Relaxed structures from a DFT study of these cases:
- an O vacancy with added H near the interface of amorphous HfO2 on amorphous Al2O3
- an O vacancy near the interface of amorphous HfO2 on amorphous Al2O3

They can include metastable forms and reference structures, such as a clean host or a free molecule. Learned potentials proposed many of the starting structures, and made any amorphous part.

A periodic cell (Al52Hf40O158), relaxed in r2SCAN:
250
Lattice="11 0 0 0 11 0 0 0 23.3476" pbc="T T T"
O 0.754 4.518 0.137
Hf 0.066 6.562 0.227
Hf 1.204 9.499 0.335
Hf 4.698 2.304 0.427
O 2.422 0.172 0.535
O 9.665 3.099 0.499
O 3.768 5.456 0.518
O 7.148 7.263 0.649
Hf 8.174 1.851 0.782
Hf 4.537 9.989 0.952
O 1.769 7.605 1.148
Hf 8.098 8.952 1.061
O 10.092 8.253 1.15
O 4.441 7.831 1.306
O 8.615 10.994 1.472
O 7.488 4.973 1.579
O 0.978 1.934 1.667
Hf 5.365 5.829 1.834
O 6.338 9.829 1.784
O 5.075 3.773 1.943
O 4.409 1.176 2.01
O 10.195 5.66 2.017
Hf 0.075 3.771 2.131
O 0.929 9.825 2.368
O 7.067 1.772 2.608
O 3.479 9.95 2.647
Hf 2.347 0.724 2.746
O 1.653 4.401 3.022
Hf 2.906 8.014 3.034
Hf 10.688 8.294 3.161
O 8.459 9.02 3.16
Hf 8.441 5.262 3.307
O 3.924 6.303 3.317
Hf 7.407 10.9 3.339
O 9.554 3.489 3.537
O 6.616 6.463 3.502
Hf 5.267 2.646 3.646
O 1.218 7.131 3.666
O 3.446 1.863 4.117
O 9.427 6.945 4.215
O 7.095 3.991 4.344
O 1.232 0.871 4.428
O 8.961 0.576 4.495
O 4.485 4.25 4.582
Hf 2.553 5.211 4.58
Hf 7.462 7.942 4.728
O 6.393 9.77 4.731
O 3.174 8.532 4.938
O 10.777 9.153 4.973
O 6.438 1.594 5.143
Hf 8.383 2.526 5.059
Hf 10.755 0.109 5.48
O 1.858 3.562 5.568
Hf 5.686 5.581 5.593
O 7.722 6.072 5.811
O 5.726 7.604 5.815
O 4.139 0.27 6.018
O 1.26 6.092 6.041
Hf 4.605 9.3 5.983
Hf 2.605 1.669 6.078
O 10.269 2.112 6.217
O 9.991 5.103 6.206
Hf 10.413 7.178 6.159
O 8.598 8.574 6.25
O 3.771 5.878 6.443
O 1.407 0.042 6.824
O 4.284 2.812 6.921
O 8.083 3.195 6.926
Hf 0.601 4.15 7.03
Hf 5.627 1.244 7.125
O 0.807 8.208 7.37
O 9.893 10.645 7.411
O 7.718 0.842 7.474
O 6.214 5.035 7.496
Hf 8.321 5.103 7.537
Hf 2.511 6.982 7.624
Hf 7.903 9.859 7.558
O 5.856 10.132 7.632
O 1.573 2.464 7.845
O 3.644 8.735 7.792
O 9.471 6.853 7.987
Hf 9.388 1.825 8.115
O 1.46 5.378 8.404
Hf 0.653 9.986 8.359
O 10.019 3.869 8.504
Hf 4.803 4.038 8.537
O 3.831 0.81 8.594
O 5.957 2.369 8.813
O 4.09 5.941 9.263
O 8.391 9.317 9.345
O 10.988 0.847 9.378
Hf 4.282 9.964 9.367
Hf 2.235 1.671 9.604
O 3.156 3.553 9.674
O 8.103 5.36 9.74
O 2.134 10.382 9.742
O 2.215 7.365 9.922
Hf 9.491 7.469 9.903
O 5.765 8.475 9.926
O 8.812 2.219 10.026
O 10.99 8.767 9.967
O 5.874 0.007 10.316
Hf 2.197 5.282 10.282
O 0.762 3.893 10.609
Hf 9.636 4.036 10.599
O 5.707 4.057 10.566
Hf 5.658 1.97 10.82
Hf 4.514 7.181 10.841
Hf 7.2 9.644 11.027
Al 6.946 5.121 11.133
O 10.397 6.108 11.08
O 3.765 1.567 11.204
O 3.68 9.016 11.209
Hf 10.268 0.812 11.324
O 8.259 7.88 11.388
Hf 1.592 8.922 11.386
O 1.333 1.519 11.592
O 8.379 0.146 11.747
O 6.166 6.506 11.909
O 3.196 5.984 11.978
O 10.171 2.704 12.108
O 0.097 10.131 12.129
O 8.201 4.561 12.239
Al 0.872 3.24 12.266
O 6.638 1.903 12.523
Al 2.827 1.293 12.725
O 1.133 7.479 12.818
Al 10.671 6.387 12.857
Al 7.461 7.399 12.946
O 6.792 9.146 12.973
O 0.552 4.838 13.146
O 2.246 10.5 13.204
Al 8.173 1.183 13.308
O 2.251 2.999 13.372
O 4.338 0.815 13.644
Al 2.728 6.615 13.611
O 9.921 0.682 13.665
O 9.077 6.843 13.66
O 3.606 8.182 13.927
Al 0.446 10.651 13.916
Al 7.966 4.188 14.018
O 6.264 3.781 14.142
Al 5.733 1.856 14.175
Al 3.709 10.093 14.24
O 8.671 2.641 14.284
O 4.335 5.746 14.461
O 7.013 0.536 14.556
O 6.686 7.196 14.629
Al 1.49 4.145 14.695
Al 6.817 9.779 14.651
O 0.957 1.192 14.897
Al 10.278 2.051 14.926
Al 4.891 7.421 14.954
O 1.921 5.892 15.073
O 10.882 9.581 15.207
Al 5.095 4.391 15.28
O 5.193 9.501 15.283
O 10.845 3.739 15.362
O 8.217 9.138 15.529
O 8.357 5.106 15.616
Al 8.292 7.192 15.59
O 4.908 2.552 15.694
O 3.18 10.863 15.771
Al 2.333 1.42 15.996
O 2.397 3.294 16.004
O 10.002 6.981 16.183
O 9.686 1.147 16.325
Al 9.289 10.355 16.347
Al 10.252 5.126 16.391
Al 0.045 8.384 16.494
O 4.263 7.263 16.614
Al 2.307 6.254 16.821
O 5.762 4.873 16.903
Al 4.347 10.243 17.017
O 1.61 7.889 17.176
Al 5.481 2.253 17.344
O 7.21 2.837 17.349
Al 7.57 4.754 17.267
O 0.742 5.446 17.336
O 7.399 7.004 17.328
Al 8.505 1.647 17.513
O 10.302 9.614 17.62
O 7.982 10.966 17.553
O 5.368 0.568 17.701
O 2.558 1.582 17.727
Al 5.645 7.499 17.691
Al 2.503 3.42 17.801
O 9.521 4.406 17.874
O 5.508 9.198 17.932
O 3.191 5.17 17.965
O 2.935 10.06 18.18
O 4.406 3.142 18.521
Al 4.911 4.948 18.515
Al 6.72 10.321 18.589
Al 2.102 8.65 18.689
O 1.125 3.523 18.956
Al 0.126 5.046 19.012
O 9.119 2.046 19.095
O 7.568 5.12 19.056
O 5.353 6.582 19.145
Al 2.698 0.509 19.22
Al 7.991 6.99 19.195
Al 10.677 10.358 19.191
O 7.586 8.881 19.397
O 0.85 0.621 19.482
Al 8.766 3.834 19.533
O 9.713 6.889 19.464
O 0.67 8.989 19.677
O 3.053 7.908 19.938
O 1.092 6.244 19.961
O 6.716 0.402 20.116
Al 0.976 2.27 20.184
O 2.723 1.964 20.311
O 5.329 4.465 20.324
Al 3.95 3.197 20.407
Al 10.981 7.553 20.438
O 9.457 10.778 20.369
Al 8.262 1.272 20.502
O 10.208 4.239 20.513
O 3.798 10.636 20.511
O 7.802 3.028 20.821
Al 2.677 6.299 20.757
Al 5.756 6.129 20.97
O 7.29 7.027 20.97
O 2.951 4.524 21.117
Al 7.26 8.776 21.126
Al 3.993 8.883 21.122
Al 5.29 0.31 21.252
O 5.06 2.25 21.431
Al 6.377 3.517 21.633
O 5.668 9.379 21.556
O 4.335 6.975 21.704
O 0.46 2.418 21.895
Al 9.558 10.639 22.112
O 0.064 8.085 22.155
O 8.504 1.032 22.293
Al 10.365 3.885 22.319
O 6.427 5.132 22.405
O 1.948 6.357 22.416
O 8.391 9.326 22.407
O 9.459 5.559 22.715
O 3.123 8.978 22.766
Al 2.506 4.572 22.892
O 0.091 10.958 22.879
O 5.184 0.411 23.036
O 2.822 2.808 23.232
Al 1.346 1.559 23.269
O 6.628 2.751 23.291
Al 7.798 5.749 23.327
Al 3.325 7.165 23.341
